{"formula": "Co10Ge3O16", "sg": "R-3m", "xc": "r2SCAN+U+rVV10", "magnetic moment [Bohr magnetons per atom]": 0.41}
{"formula": "BaGd2O2F4", "sg": "P-3m1", "xc": "DFT (PBE)", "magnetic moment [Bohr magnetons per atom]": 0.00}
{"formula": "AgAlTe2", "sg": "P4_12_12", "xc": "DFT (r2SCAN)", "magnetic moment [Bohr magnetons per atom]": 0.00}
{"formula": "Cs2Co2O5", "sg": "Cmce", "xc": "r2SCAN+U", "magnetic moment [Bohr magnetons per atom]": 0.00}
{"formula": "BaCuBi", "sg": "P6_3/mmc", "xc": "DFT (r2SCAN)", "magnetic moment [Bohr magnetons per atom]": 0.00}
{"formula": "Sc8Zr2Al3Si7", "sg": "Amm2", "xc": "DFT (PBE)", "magnetic moment [Bohr magnetons per atom]": 0.00}
{"formula": "cubic double perovskite Cs2BiAuBr6", "xc": "DFT (r2SCAN)", "magnetic moment [Bohr magnetons per atom]": 0.00}
{"formula": "WCl6", "sg": "R-3", "xc": "r2SCAN+rVV10", "magnetic moment [Bohr magnetons per atom]": 0.00}
{"formula": "BaSrTe2", "sg": "P63/mmc", "xc": "DFT (PBE)", "magnetic moment [Bohr magnetons per atom]": 0.00}
{"formula": "KLuHgTe3", "sg": "R-3m", "xc": "DFT (r2SCAN)", "magnetic moment [Bohr magnetons per atom]": 0.00}
{"formula": "Nd3Pt3Bi4", "sg": "I-43d", "xc": "DFT (r2SCAN)", "remark": "4f moments left out", "magnetic moment [Bohr magnetons per atom]": 0.00}
{"formula": "K2NiBr6", "sg": "Fm-3m", "xc": "r2SCAN+rVV10", "magnetic moment [Bohr magnetons per atom]": 0.00}
{"formula": "MnCo2B3", "sg": "Pnma", "xc": "DFT (r2SCAN)", "magnetic moment [Bohr magnetons per atom]": 0.42}
{"formula": "PbHfF7", "sg": "Pm", "xc": "DFT (PBE)", "magnetic moment [Bohr magnetons per atom]": 0.00}
{"formula": "Li3ScBr4Cl2", "sg": "C2", "xc": "DFT (r2SCAN)", "magnetic moment [Bohr magnetons per atom]": 0.00}
{"formula": "K2LiCoCl6", "sg": "C2/m", "xc": "r2SCAN+rVV10", "magnetic moment [Bohr magnetons per atom]": 0.00}